## AlCu (P-6m2, #187)
LDA results
lowest ω_opt(Γ) (< 0 if imaginary): 180.7 1/cm

## zinc-blende MgS, -0.75% uniaxial strain along [111]
PBE+D3(BJ) results
remark: doubtful: the differences between the cells may be largely numerical noise or rounding
lowest ω_opt(Γ) (< 0 if imaginary): 344.6 1/cm

## ordered Ge0.5Si2.5N4 (Pm, #6)
PBEsol results
lowest ω_opt(Γ) (< 0 if imaginary): 151.0 1/cm
mean high-frequency relative permittivity: 4.423
directionally averaged long-wavelength refractive index: 2.103

## Ir4CoAl3 (P3m1, #156)
PET-OMat-S (machine-learned potential) results
lowest ω_opt(Γ) (< 0 if imaginary): 42.21 1/cm

## wurtzite ZnO (P63mc), -1.6% biaxial strain in the (0001) plane
PBE results
lowest ω_opt(Γ) (< 0 if imaginary): 86.44 1/cm

## AgBi2 (Cmcm)
PBEsol results
lowest ω_opt(Γ) (< 0 if imaginary): 42.28 1/cm

## Cd2SiO4 (Pbam, #55)
PBE results
lowest ω_opt(Γ) (< 0 if imaginary): 80.17 1/cm

## CSi2N4 (P21/m, #11), +2% uniaxial strain along [010]
LDA results
lowest ω_opt(Γ) (< 0 if imaginary): -117.7 1/cm

## Sr2TiSnO6 (P4/mbm, #127)
PBE results
lowest ω_opt(Γ) (< 0 if imaginary): -160.0 1/cm
mean high-frequency relative permittivity: 5.167
directionally averaged long-wavelength refractive index: 2.273

## AuAgCd2 (Fm-3m, #225), on the lattice of AuAgZn2
PBE results
lowest ω_opt(Γ) (< 0 if imaginary): 131.0 1/cm

## ordered In0.5Ga0.5Se0.75Te0.25 (P3m1, #156)
PET-OMAD-S+D3(BJ) (machine-learned potential) results
lowest ω_opt(Γ) (< 0 if imaginary): 22.12 1/cm

## ScBiMn2O6 (R3)
PET-OMat-S (machine-learned potential) results
lowest ω_opt(Γ) (< 0 if imaginary): 121.2 1/cm

## Sb2SeTe2, sheet
PBEsol results
lowest ω_opt(Γ) (< 0 if imaginary): 50.55 1/cm

## 2H-WSSe (P63mc), +1.8% shear strain between [0001] and [11-20]
PBE+D3(BJ) results
lowest ω_opt(Γ) (< 0 if imaginary): 27.11 1/cm
mean high-frequency relative permittivity: 12.46
directionally averaged long-wavelength refractive index: 3.530

## ordered CdSe0.5S0.5 (P-4m2, #115), +0.75% biaxial strain in the (001) plane
Stillinger-Weber (force field) results
lowest ω_opt(Γ) (< 0 if imaginary): 117.6 1/cm

## ordered GaSe0.5S0.5 (R3m, #160)
PBE+D3(BJ) results
lowest ω_opt(Γ) (< 0 if imaginary): 62.34 1/cm

## ordered Ga0.5Al0.5As (P3m1, #156), on the lattice of GaAlP2
PBEsol results
lowest ω_opt(Γ) (< 0 if imaginary): 37.98 1/cm

## wurtzite InAs (P63mc)
PBE results
lowest ω_opt(Γ) (< 0 if imaginary): 39.30 1/cm

## Ta3GeO8 (I-42m, #121)
MACE-MPA-0 (machine-learned potential) results
lowest ω_opt(Γ) (< 0 if imaginary): -168.1 1/cm

## Pb3ZrHf2O9 (Pmm2, #25)
PBEsol results
lowest ω_opt(Γ) (< 0 if imaginary): -56.47 1/cm
mean high-frequency relative permittivity: 6.140
directionally averaged long-wavelength refractive index: 2.478

## CuAu-ordered In0.5Ga0.5P (P-4m2, #115)
LDA results
lowest ω_opt(Γ) (< 0 if imaginary): 78.78 1/cm

## NiZnSe2 (R-3m, #166), -1.6% biaxial strain in the (0001) plane
PBE results
lowest ω_opt(Γ) (< 0 if imaginary): 73.33 1/cm

## ordered ZnSe0.75Te0.25 (P3m1, #156)
SevenNet-l3i5 (machine-learned potential) results
lowest ω_opt(Γ) (< 0 if imaginary): 32.23 1/cm

## NaCu3O2 (R-3m, #166)
PBEsol results
lowest ω_opt(Γ) (< 0 if imaginary): 66.60 1/cm